Simulation summary

Cs3YPu2Se6 [C2/m] was studied in r²SCAN+rVV10, where its volume per atom equals 33.1 Å³ per atom.

Hf<sub>2</sub>Cr<sub>2</sub>Si<sub>2</sub>C [#12] was studied in r²SCAN, where its volume per atom equals 14.0 Å³ per atom.